DFT results

WO2Cl2* dissociation to WOCl2* + O* on the (112) face of Si-terminated tetragonal WSi2 carrying 4.8 CH3 per nm², 1.24 nm² cell by r2SCAN+rVV10//rev-vdW-DF2 (remark: the same calculation in rev-vdW-DF2 missed its lab check on clean surfaces' barriers; the saddle has no imaginary mode on a rigid slab; the surface itself rearranges; the layer rearranges into a higher form than its reference, and a lower one may exist) -> E_a,app (from the gas-phase reactant) -1.18 eV, change in transition-state energy from the clean surface, with both energies relative to the gas 0.98 eV
the reactant complex of the gas-phase protolysis MoF5 + (CH3)3CNH2 → Mo((CH3)3CNH)F4 + HF, doublet by r2SCAN-D4//ωB97X-D3(BJ) (remark: not checked against measurements) -> relative enthalpy ΔH at 298 K (isolated reactants taken as zero) -150.3 kJ mol⁻¹